Computed values

Formula, Functional, Computed band-gap energy [eV]
adamite (Zn2(AsO4)(OH)), r2SCANh, 3.9